Computed values

According to DFT-PBE, a neutral interstitial O atom in Au₃Cd (space group Pm3̄m, #221) (32-atom supercell, Cd-rich conditions) (remark: doubtful) has an E_f of 0.5 eV.

According to DFT-PBEsol, the neutral Si self-interstitial in Si₂GeO₆ (space group C2, #5) (36-atom simulation cell, with respect to the elemental phases) has an E_f of 1.9 eV.

According to DFT-PBEsol, a neutral Pt vacancy in B20 PtAl (space group P213) (32-atom cell, Al-rich) has an E_f of 0.1 eV.

At the r²SCAN+rVV10 level, a neutral Al vacancy defect (site 2 of 4) in ordered AlSe₀.₇₅S₀.₂₅ (space group P3m1, #156) (32-atom simulation cell, with respect to the elemental phases) (remark: doubtful: it includes the strain energy of another functional's geometry) shows an E_f of 2.9 eV.

According to MACE-MPA-0 (machine-learned potential), a neutral O vacancy defect (site 5 of 6) in Mg₅ZnO₆ (space group Cm, #8) (36-atom simulation cell, with respect to the elemental phases) has an E_f of 6.9 eV.

At the revTPSS level, a neutral Pt-on-Na antisite defect (15-fold site) in Na₄RuPtSb₄ (space group P1̄, #2) (30-atom simulation cell, with respect to the elemental phases) (remark: doubtful: it includes the strain energy of another functional's geometry) shows an E_f of 0.7 eV.

At the DFT-PBEsol level, a neutral Al-on-Ti antisite defect (site 3 of 3) in Ti₄Nb₃Al₉ (space group P4/mmm, #123) (32-atom simulation cell, with respect to the elemental phases) shows an E_f of 0.6 eV.

According to DFT-PBEsol, a neutral Mg vacancy defect in CsCl-type MgTl (32-atom supercell, Tl-rich conditions) has an E_f of 0.3 eV.

According to DFT-PBE, a neutral O vacancy defect (site 2 of 8) in HfSn₂GeO₈ (space group Pm, #6) (24-atom simulation cell, with respect to the elemental phases) (remark: doubtful) has an E_f of 3.9 eV.

At the PET-OMat-S+D3(BJ) (machine-learned potential) level, a neutral Hg vacancy defect (site 1 of 3) in MgHg₃ZnTe₅ (space group Imm2, #44) (30-atom simulation cell, with respect to the elemental phases) shows an E_f of 1.6 eV.

At the DFT-PBE level, a neutral Sn-on-Ge antisite defect (site 1 of 2) in ordered Sn₀.₂₅Ge₀.₇₅O₂ (space group Cmmm, #65) (24-atom simulation cell, with respect to the elemental phases) (remark: doubtful: it includes the strain energy of another functional's geometry) shows an E_f of 0.5 eV.

At the DFT-PBE level, a neutral Sb-on-P antisite in In4PAsSb2 (space group P3m1) (under -0.75% of biaxial strain in the (0001) plane (on the ordered crystal's own axes), 32-atom cell, from the pure elements) (remark: doubtful: it includes the strain energy of another functional's geometry) shows an E_f of 0.5 eV.